Computed values

crystal	space group	functional	mean atomic volume [Å3/atom]
ZrOsSi	Ima2	DFT-r2SCAN	16
Ba2FeInO5	Imma, no. 74	r2SCAN+U	16
La3Pt5Si	P-62m, no. 189	DFT-r2SCAN	22
BaPbCu2S4	Ama2, no. 40	DFT-r2SCAN	24